{"compound": "Pt₂YKAs₂", "space_group": "Pmm2", "method": "PET-MAD-S 1.6 (machine-learned potential)", "shear modulus (Hill average) [GPa]": 19.64, "Young's modulus (Hill average) [GPa]": 53.96}
{"compound": "ZnHgS₂", "space_group": "P3m1", "method": "PET-OMat-S (machine-learned potential)", "shear modulus (Hill average) [GPa]": 22.87, "Young's modulus (Hill average) [GPa]": 60.55, "elastic constant C11 [GPa]": 83.62, "elastic constant C12 [GPa]": 42.68, "elastic constant C13 [GPa]": 38.28, "elastic constant C33 [GPa]": 112.4}
{"compound": "GaSb₃SeTe₅", "space_group": "Pm", "method": "PET-OMat-S+D3(BJ) (machine-learned potential)", "shear modulus (Hill average) [GPa]": 13.71, "Young's modulus (Hill average) [GPa]": 36.17, "Poisson's ratio (Hill average)": 0.319, "longitudinal speed of sound in a polycrystal [km/s]": 2.816, "transverse speed of sound in a polycrystal [km/s]": 1.451, "elastic Debye temperature [K]": 156.8}
{"compound": "dhcp elemental magnesium", "system": "started as P63/mmc", "measured": "Mg (hcp, P63/mmc): shear modulus 17 GPa; Mg (hexagonal, P63/mmc): Young's modulus 45 GPa", "method": "DFT (PBE)", "shear modulus (Hill average) [GPa]": 20.09, "Young's modulus (Hill average) [GPa]": 50.84, "elastic constant C11 [GPa]": 62.35, "elastic constant C12 [GPa]": 21.84, "elastic constant C13 [GPa]": 22.17, "elastic constant C33 [GPa]": 67.87}